crystal  system  method  remark  result
W/o-Hf0.5Zr0.5O2/W stack in short circuit ((001)-oriented Pca2_1 film, (110)-oriented metal)  8 cation planes thick, ordered alloy, bcc W strained to fit the film, single domain, polarization counted from cubic fluorite, with Si in place of all the outermost cations at its top interface, polarized toward the top interface  RPBE on r2SCAN+rVV10 geometries  the same calculation in HSE06 missed its lab check  electron Schottky barrier height with polarization pointing away from the interface 1.35 eV; Schottky barrier for electrons ΦBn (P toward the contact) 1.08 eV; hole Schottky barrier height with polarization pointing away from the interface 2.81 eV; hole Schottky barrier height with polarization pointing toward the interface 3.08 eV
otherwise Cl-covered Si(001)-2×1  reaction SiCl4(g) → SiCl3* + Cl* (dissociative adsorption) at the two atoms of one dimer (bare Si and bare Si), 2.36 nm² cell  r2SCAN+rVV10  -  Si-Si distance at the transition state (a bond that the reaction forms) 3.18 Å; saddle-point distance R(Cl···Si) of the bond formed in the reaction 2.24 angstrom; saddle-point distance R(Si···Cl) of the bond broken in the reaction 2.28 angstrom